Computed values

| Formula | Case | Functional | Remark | Adsorption energy (negative if bound) [eV] |
|---|---|---|---|---|
| H-covered GaN(000-1) | reaction InCH3(g) → InCH3* (adsorption of a growth species), H on three top atoms in four, 1.05 nm² cell | ωB97M-V//r2SCAN+rVV10 | not checked against measurements | -1.23 |